First-principles data

- Ti3Ir2Ga3 [P-62m]: r²SCAN main component V_zz of the EFG tensor at Ir 9.87 ×10²¹ V/m², EFG asymmetry (Ir) 0.00
- WPd6Al [P4/mmm]: r2SCAN + SOC magnetocrystalline anisotropy constant -2.55 MJ/m³, magnetocrystalline anisotropy (MCA) -1.9 meV per magnetic atom
- Pd5Pt2Au5 [C2/m]: r²SCAN main component V_zz of the EFG tensor at Pt -6.21 ×10²¹ V/m², EFG asymmetry (Pt) 0.18
- RbU(SO4)2 [P63/mmc]: r2SCAN+U main component V_zz of the EFG tensor at Rb 1.26 ×10²¹ V/m², magnitude of e²qQ/h at the Rb site 4.06 MHz, max. NQR freq. (Rb) 2.03 MHz, main component V_zz of the EFG tensor at S 0.51 ×10²¹ V/m²
- K2CdO2 [Pbcn], antisite K on the Cd sublattice (K(Cd)), in the growth that favours it most: r2SCAN with HSE06 band edges (remark: further charges may be stable) formation energy E_f of the defect with charge 0 for a Fermi level at the top of the valence band 0.89 eV
- TiVCo2 [P4/mmm]: r2SCAN + SOC magnetocrystalline anisotropy constant -0.059 MJ/m³, magnetocrystalline anisotropy (MCA) -0.0062 meV per magnetic atom
- CuNb3O8 [P2_1/c], native O interstitial (O(i)): r2SCAN with HSE06 band edges (remark: further charges may be stable) ZPL (h⁺ capture at q = -2) 0.98 eV
- cubic LaAlO3(110) with a Bi2O3(010) overlayer: r2SCAN+rVV10 with HSE06 band edges (remark: this method missed its lab check) barrier height for electrons going from the substrate to the film -1.32 eV
- V2MoAu [P4/nmm]: r2SCAN + SOC magnetocrystalline anisotropy constant -0.042 MJ/m³, magnetocrystalline anisotropy (MCA) -0.016 meV per magnetic atom
- La3InO6 [Cmc2_1], Ni atom occupying an In lattice site (Ni(In)): r2SCAN with HSE06 band edges (3+/2+) level relative to the valence band maximum 0.04 eV, (3+/2+) level's depth below the conduction band minimum 4.24 eV
- Ba5SrTe6 [C2/m]: HSE06 + SOC 900 K conductivity-to-relaxation-time ratio (undoped) 3.1e-05 ×10¹⁸ per Ω m s
- KMgFe2Cl8 [C2/m]: HSE06 max. abs. magnetic moment per Fe atom (within atomic spheres) 4.07 μB, max. abs. magnetic moment per Cl atom (within atomic spheres) 0.20 μB